Computed values

Calculations on Hf9Si8N16 (space group C2/m) (no spin) with r2SCAN yield a heat of formation of -1.4 eV atom⁻¹.
With PBEsol, we obtain for YTh2C6 (space group #15) a compression modulus of 121 GPa.